## amorphous indium-zinc oxide (1:5 In:Zn), O atom (of a hydroxyl; neighbours Zn at 1.95 Å (which has 4 O), Zn at 2.07 Å (4 O), Zn at 2.17 Å (4 O); H at 1.011 Å; 1.01 Å from the defect) at interstitial H (charge +1; as a hydroxyl; nearest metals Zn at 2.3 Å, Zn at 2.4 Å, Zn at 2.8 Å, Zn at 2.8 Å and Zn at 2.8 Å)
r2SCAN meta-GGA results
remark: such values missed their lab check; a learned potential made the glass
¹⁷O quadrupolar coupling constant C_Q: -3.97 MHz
electric field gradient asymmetry parameter: 0.58